{"formula": "CaAlIn", "sg": "Imma", "case": "1 + 1 superlattice", "xc": "PET-OMat-S (machine-learned potential)", "incompressibility [GPa]": 41}
{"formula": "Cd2ZnHgSe2Te2", "sg": "Pm", "case": "1 + 1 superlattice", "xc": "PET-MAD-S 1.6 (machine-learned potential)", "incompressibility [GPa]": 44}